Calculated properties

r²SCAN+rVV10+SOC predicts that substitutional Na on the Ca site (NaCa) in calcium nickel oxide CaNiO3 (R-3c, rhombohedral) (1/8 substitution) has a calculated energy gap between occupied and unoccupied states of 0.000 eV.

BEEF-vdW gives substitutional Ti on the Sb site (TiSb) in a sheet of BO3Sb (1/6 substitution) a calculated energy gap between occupied and unoccupied states of 1.021 eV.